{"compound": "amorphous In-Zn oxide (In:Zn = 2:1)", "system": "In atom (neighbours O at 2.08, 2.10, 2.21, 2.22, 2.30 and 2.33 Å; nearest metal Zn at 2.97 Å; 2.53 Å from the defect) at an O vacancy (charge +2; the missing O was bonded to 3 In and 1 Zn; nearest metals In at 2.0 Å, Zn at 2.4 Å, In at 2.5 Å, In at 2.6 Å and Zn at 3.2 Å)", "method": "DFT (r2SCAN)", "remark": "such values missed their lab check, which had only other elements; a learned potential made the glass; the sign means little, as η is near 1", "quadrupole coupling C_Q of ¹¹⁵In [MHz]": 178, "field-gradient asymmetry η": 0.99}
{"compound": "amorphous mixed oxide of indium, gallium and zinc in the atomic proportions 1:1:4", "system": "In atom (bonded to 5 O and 1 H; to 5 O without the defect; 1.88 Å from the defect) at an O vacancy holding one H (charge -1; as H on metal; the missing O was bonded to 1 In and 2 Zn; nearest metals Zn at 1.6 Å, Zn at 1.8 Å, In at 1.8 Å, In at 2.8 Å and Zn at 2.8 Å)", "method": "DFT (r2SCAN)", "remark": "such values missed their lab check, which had only other elements; a learned potential made the glass; metals trap two of the electrons, and in HSE06 such forms are almost never as stable as charge +1", "quadrupole coupling C_Q of ¹¹⁵In [MHz]": 246, "field-gradient asymmetry η": 0.66}
{"compound": "amorphous In-Zn oxide (In:Zn = 1:5)", "system": "In atom (bonded to 6 O at 2.15 to 2.30 Å), defect-free, quenched sample 6", "method": "HSE06 on r²SCAN geometries", "remark": "such values missed their lab check, which had only other elements; a learned potential made the glass", "quadrupole coupling C_Q of ¹¹⁵In [MHz]": 147}
{"compound": "amorphous In-Ga-O with In:Ga = 1:1", "system": "In atom (bonded to 5 O and 1 H; to 5 O without the defect; 1.94 Å from the defect) at an O vacancy with one H 3.4 Å away (charge -1; as H on metal; the missing O was bonded to 3 In and 1 Ga; the metals nearest to the vacant site are In at 1.5 Å, In at 2.0 Å, Ga at 2.2 Å, In at 3.3 Å and Ga at 3.6 Å)", "method": "LAK on r²SCAN geometries", "remark": "such values missed their lab check, which had only other elements; a learned potential made the glass; metals trap two of the electrons, and in HSE06 such forms are almost never as stable as charge +1", "quadrupole coupling C_Q of ¹¹⁵In [MHz]": 329}
{"compound": "amorphous In-Ga-Zn oxide (In:Ga:Zn = 3:1:1)", "system": "In atom (bonded to 6 O at 2.12 to 2.34 Å), defect-free, quenched sample 5", "method": "HSE06 on r²SCAN geometries", "remark": "such values missed their lab check, which had only other elements; a learned potential made the glass", "quadrupole coupling C_Q of ¹¹⁵In [MHz]": -115}
{"compound": "amorphous In-Zn-O with In:Zn = 1:2", "system": "In atom (with a share of the trapped electrons; neighbours O at 2.08, 2.09 and 2.15 Å; nearest metal In at 2.66 Å; 3.97 Å from the defect) at interstitial H (charge -1; as a hydroxyl; nearest metals Zn at 2.4 Å, Zn at 2.5 Å, In at 2.9 Å, Zn at 3.0 Å and In at 3.1 Å)", "method": "HSE06 on r²SCAN geometries", "remark": "such values missed their lab check, which had only other elements; a learned potential made the glass; it may ionize in a larger cell; metals trap two of the electrons, and in HSE06 such forms are almost never as stable as charge +1; includes a lasting rearrangement of the glass", "quadrupole coupling C_Q of ¹¹⁵In [MHz]": -280, "field-gradient asymmetry η": 0.65}
{"compound": "amorphous In-Zn oxide (In:Zn = 5:1)", "system": "In atom (bonded to 6 O; 2.97 Å from the defect) at an O vacancy holding two H (charge +2; as one H on metal and a hydroxyl; the missing O was bonded to 3 In; nearest metals In at 1.9 Å, In at 2.2 Å, In at 2.7 Å, In at 3.1 Å and In at 3.3 Å)", "method": "LAK on r²SCAN geometries", "remark": "such values missed their lab check, which had only other elements; a learned potential made the glass", "quadrupole coupling C_Q of ¹¹⁵In [MHz]": -364}
{"compound": "amorphous In-Ga-O with In:Ga = 1:2", "system": "In atom (bonded to 6 O at 2.05 to 2.51 Å), non-defective cell, melt-quench realization 3", "method": "HSE06 on r²SCAN geometries", "remark": "such values missed their lab check, which had only other elements; a learned potential made the glass", "quadrupole coupling C_Q of ¹¹⁵In [MHz]": 358}
{"compound": "amorphous In-Ga-O with In:Ga = 3:1", "system": "In atom (with a share of the trapped electrons; neighbours O at 2.13, 2.20, 2.22 and 2.37 Å; nearest metal In at 2.88 Å; 4.44 Å from the defect) at interstitial H (charge -1; as a hydroxyl; nearest metals In at 2.5 Å, Ga at 2.7 Å, In at 2.8 Å, In at 2.8 Å and In at 3.1 Å)", "method": "LAK on r²SCAN geometries", "remark": "such values missed their lab check, which had only other elements; a learned potential made the glass; metals trap two of the electrons, and in HSE06 such forms are almost never as stable as charge +1; the sign means little, as η is near 1", "quadrupole coupling C_Q of ¹¹⁵In [MHz]": 216, "field-gradient asymmetry η": 0.99}
{"compound": "amorphous mixed oxide of indium, gallium and zinc in the atomic proportions 1:2:1", "system": "In atom (bonded to 6 O; 2.67 Å from the defect) at interstitial H (charge +1; as a hydroxyl; nearest metals Ga at 2.5 Å, In at 2.7 Å, In at 3.0 Å, Zn at 3.0 Å and Ga at 3.1 Å)", "method": "LAK on r²SCAN geometries", "remark": "such values missed their lab check, which had only other elements; a learned potential made the glass", "quadrupole coupling C_Q of ¹¹⁵In [MHz]": 93}
{"compound": "amorphous In-Ga-O with In:Ga = 2:1", "system": "In atom (bonded to 6 O at 2.10 to 2.33 Å), non-defective cell, melt-quench realization 4", "method": "HSE06 on r²SCAN geometries", "remark": "such values missed their lab check, which had only other elements; a learned potential made the glass", "quadrupole coupling C_Q of ¹¹⁵In [MHz]": -156}
{"compound": "amorphous In-Ga-Zn oxide (In:Ga:Zn = 10:1:1)", "system": "In atom (bonded to 5 O; 3.79 Å from the defect) at an O vacancy with one H 2.1 Å away (charge -1; as H on metal; the missing O was bonded to 3 In and 1 Zn; the metals nearest to the vacant site are In at 1.6 Å, In at 1.8 Å, Zn at 2.4 Å, In at 2.8 Å and In at 3.5 Å)", "method": "DFT (r2SCAN)", "remark": "such values missed their lab check, which had only other elements; a learned potential made the glass; it may ionize in a larger cell; metals trap two of the electrons, and in HSE06 such forms are almost never as stable as charge +1", "quadrupole coupling C_Q of ¹¹⁵In [MHz]": -356, "field-gradient asymmetry η": 0.55}
{"compound": "In2O3 in the amorphous state", "system": "In atom (bonded to 5 O at 2.07 to 2.38 Å), non-defective cell, melt-quench realization 5", "method": "HSE06 on r²SCAN geometries", "remark": "such values missed their lab check, which had only other elements; a learned potential made the glass", "quadrupole coupling C_Q of ¹¹⁵In [MHz]": 301}
{"compound": "amorphous mixed oxide of indium, gallium and zinc in the atomic proportions 2:1:3", "system": "In atom (bonded to 6 O; to 5 O without the defect; 3.84 Å from the defect) at an O vacancy holding two H (charge +2; as one H on metal and a hydroxyl; the missing O was bonded to 2 In and 2 Zn; nearest metals In at 2.1 Å, In at 2.2 Å, Zn at 2.6 Å, Zn at 3.1 Å and Zn at 3.2 Å)", "method": "DFT (r2SCAN)", "remark": "such values missed their lab check, which had only other elements; a learned potential made the glass", "quadrupole coupling C_Q of ¹¹⁵In [MHz]": 89, "field-gradient asymmetry η": 0.63}
{"compound": "amorphous In-Ga-Zn oxide (In:Ga:Zn = 2:3:1)", "system": "In atom (bonded to 6 O at 2.10 to 2.30 Å), defect-free, quenched sample 5", "method": "DFT (r2SCAN)", "remark": "such values missed their lab check, which had only other elements; a learned potential made the glass", "quadrupole coupling C_Q of ¹¹⁵In [MHz]": 225, "field-gradient asymmetry η": 0.78}
{"compound": "amorphous mixed oxide of indium, gallium and zinc in the atomic proportions 2:1:1", "system": "In atom (bonded to 5 O; 3.53 Å from the defect) at an O vacancy (charge +2; the missing O was bonded to 3 In and 1 Zn; nearest metals In at 2.2 Å, In at 2.4 Å, In at 2.4 Å, Zn at 2.9 Å and Ga at 3.5 Å)", "method": "LAK on r²SCAN geometries", "remark": "such values missed their lab check, which had only other elements; a learned potential made the glass; includes a lasting rearrangement of the glass", "quadrupole coupling C_Q of ¹¹⁵In [MHz]": 160}
{"compound": "amorphous InGaZnO4", "system": "In atom (with a share of the trapped electrons; neighbours O at 2.23, 2.23, 2.25 and 2.41 Å; nearest metal In at 2.98 Å; 1.84 Å from the defect) at an O vacancy holding one H (charge -1; as H on metal; the missing O was bonded to 3 In; nearest metals In at 1.7 Å, In at 1.8 Å, In at 2.2 Å, Zn at 3.1 Å and In at 3.2 Å)", "method": "DFT (r2SCAN)", "remark": "such values missed their lab check, which had only other elements; a learned potential made the glass; it may ionize in a larger cell; metals trap two of the electrons, and in HSE06 such forms are almost never as stable as charge +1; the sign means little, as η is near 1", "quadrupole coupling C_Q of ¹¹⁵In [MHz]": -124, "field-gradient asymmetry η": 0.90}
{"compound": "amorphous mixed oxide of indium, gallium and zinc in the atomic proportions 3:2:1", "system": "In atom (bonded to 6 O; 3.97 Å from the defect) at an O vacancy (charge 0; the missing O was bonded to 2 In, 1 Ga and 1 Zn; nearest metals Zn at 1.5 Å, Ga at 1.7 Å, In at 2.2 Å, In at 2.7 Å and In at 3.2 Å)", "method": "DFT (r2SCAN)", "remark": "such values missed their lab check, which had only other elements; a learned potential made the glass", "quadrupole coupling C_Q of ¹¹⁵In [MHz]": -164, "field-gradient asymmetry η": 0.32}
{"compound": "amorphous In-Zn oxide (In:Zn = 1:1)", "system": "In atom (with a share of the trapped electrons; neighbours O at 2.18, 2.23, 2.25 and 2.60 Å; nearest metal In at 3.07 Å; 1.58 Å from the defect) at an O vacancy with one H 2.2 Å away (charge -1; as H on metal; the missing O was bonded to 2 In and 1 Zn; the metals nearest to the vacant site are In at 1.6 Å, In at 1.8 Å, Zn at 2.3 Å, In at 3.2 Å and In at 3.3 Å)", "method": "HSE06 on r²SCAN geometries", "remark": "such values missed their lab check, which had only other elements; a learned potential made the glass; the structure isn't a minimum in HSE06; it may ionize in a larger cell; metals trap two of the electrons, and in HSE06 such forms are almost never as stable as charge +1", "quadrupole coupling C_Q of ¹¹⁵In [MHz]": -270, "field-gradient asymmetry η": 0.57}
{"compound": "amorphous In-Ga-Zn oxide (In:Ga:Zn = 5:1:6)", "system": "In atom (bonded to 5 O; 2.94 Å from the defect) at an O vacancy holding two H (charge +2; as one H on metal and a hydroxyl; the missing O was bonded to 2 In and 1 Ga; nearest metals Ga at 1.8 Å, In at 2.3 Å, In at 2.4 Å, Zn at 3.4 Å and Zn at 3.7 Å)", "method": "DFT (r2SCAN)", "remark": "such values missed their lab check, which had only other elements; a learned potential made the glass", "quadrupole coupling C_Q of ¹¹⁵In [MHz]": 172, "field-gradient asymmetry η": 0.58}
{"compound": "amorphous mixed oxide of indium, gallium and zinc in the atomic proportions 5:1:3", "system": "In atom (bonded to 5 O; 2.97 Å from the defect) at two interstitial H from a split H2 (charge 0; as one H on metal and a hydroxyl; the metals nearest to either H are Zn at 1.7 Å, Zn at 2.0 Å, In at 2.5 Å, In at 2.6 Å and In at 2.6 Å)", "method": "DFT (r2SCAN)", "remark": "such values missed their lab check, which had only other elements; a learned potential made the glass", "quadrupole coupling C_Q of ¹¹⁵In [MHz]": 125, "field-gradient asymmetry η": 0.14}
{"compound": "amorphous In-Ga-Zn oxide (In:Ga:Zn = 1:4:1)", "system": "In atom (bonded to 6 O; 3.61 Å from the defect) at interstitial H (charge -1; as H on metal; nearest metals Ga at 1.7 Å, Zn at 1.9 Å, Zn at 2.6 Å, Ga at 3.1 Å and Ga at 3.3 Å)", "method": "HSE06 on r²SCAN geometries", "remark": "such values missed their lab check, which had only other elements; a learned potential made the glass; usually not the lowest form at this charge", "quadrupole coupling C_Q of ¹¹⁵In [MHz]": -238}
{"compound": "amorphous mixed oxide of indium, gallium and zinc in the atomic proportions 3:1:2", "system": "In atom (bonded to 5 O; to 6 O without the defect; 2.54 Å from the defect) at an O vacancy holding two H (charge 0; as two H on metals; the missing O was bonded to 4 In; nearest metals In at 2.1 Å, In at 2.2 Å, In at 2.5 Å, In at 2.5 Å and Ga at 3.6 Å)", "method": "DFT (r2SCAN)", "remark": "such values missed their lab check, which had only other elements; a learned potential made the glass", "quadrupole coupling C_Q of ¹¹⁵In [MHz]": 230, "field-gradient asymmetry η": 0.66}
{"compound": "amorphous mixed oxide of indium, gallium and zinc in the atomic proportions 4:1:1", "system": "In atom (bonded to 6 O; 2.75 Å from the defect) at an O vacancy (charge +2; the missing O was bonded to 3 In; nearest metals In at 2.3 Å, In at 2.5 Å, In at 2.8 Å, In at 3.0 Å and In at 3.1 Å)", "method": "DFT (r2SCAN)", "remark": "such values missed their lab check, which had only other elements; a learned potential made the glass", "quadrupole coupling C_Q of ¹¹⁵In [MHz]": -443, "field-gradient asymmetry η": 0.76}